First-principles data

Calculations on Sc3GaAlN5 in R3m (ε_[0001] = +3%, uniaxial) with DFT (r2SCAN) yield a static dielectric constant of 12. Calculations on Ba2CaZn3O3S3 in R3 ((0001)-plane biaxial strain: -4.5%) with DFT (r2SCAN) yield a static dielectric constant of 10. With DFT (r2SCAN), we obtain for CsRbAu2H6 in I-4m2 a static dielectric constant of 8. With DFT-PBEsol, we obtain for Pb3SnO6 in R-3 (uniaxially strained by +2% along [11-20], zero transverse strain) (remark: doubtful) a static dielectric constant of 48. With DFT (r2SCAN), we obtain for CdBe4S2Se3 in Imm2 (ε_[010] = +1.5%, uniaxial) a static dielectric constant of 9. With DFT (r2SCAN), we obtain for MgZnHfO4 in Cm a static dielectric constant of 16. Calculations on strontium peroxide in Cmcm (ε_[100] = -2%, uniaxial) with DFT (r2SCAN) yield a static dielectric constant of 7. Calculations on RbC2O2 in C2/m with DFT-PBEsol yield a static dielectric constant of 6. Calculations on SrPtWO6 in P312 with DFT (r2SCAN) yield a static dielectric constant of 14. Calculations on KNaLi2Be4SbP3 in Cm with DFT-PBEsol (remark: doubtful) yield a static dielectric constant of 13. With DFT (r2SCAN), we obtain for CsNaLiTaS4 in I-4 (under 1 GPa) a static dielectric constant of 7. Calculations on ilmenite-type LiNbO3 in R-3 with DFT (r2SCAN) yield a static dielectric constant of 22. In the lab, LiNbO3 (R3c) shows a static permittivity of 28 (single crystal, 298 K, component along modulating field). Calculations on strontium metaborate in Cccm (same cell size and shape as CaB2O4) with DFT-PBEsol yield a static dielectric constant of 7. Calculations on Ba4N2HBr in R-3m ((0001)-plane biaxial strain: +0.75%) with DFT (r2SCAN) yield a static dielectric constant of 58. With DFT-PBEsol, we obtain for Mg3Zn3S2Te3Se in Cm (ε_[010] = -2%, uniaxial) a static dielectric constant of 9. Calculations on SrCa5Sb3At3 in Cm (at 6 GPa) with DFT-PBEsol (remark: doubtful) yield a static dielectric constant of 13.